crystal & space group & case & theory & shortest interatomic distance to Sc at the core [Å] & Löwdin atomic charge of Sc at the dislocation core [e] & distance from the dislocation core center to the most stable site [Å] & percentage excess in Voronoi volume at its preferred site in the pristine core [%] \\
\hline
Nb & Im-3m & Sc on Nb's site at the 1/2⟨111⟩ edge dislocation, Burgers vector 1/2⟨111⟩, line along ⟨112⟩, glide plane (110), one defect per 8.0 Å of line & DFT-PBEsol & 2.88 & 0.37 & 1.8 & 12.2 \\